La3YO4F4 (I4mm, #107)
functional: SevenNet-l3i5+D3(BJ) (machine-learned potential)
formation energy per atom: -3.94 eV atom⁻¹

ordered Ag2TiSTe1.5Se0.5 (P1, #1)
functional: DFT (PBEsol)
formation energy per atom: -0.43 eV atom⁻¹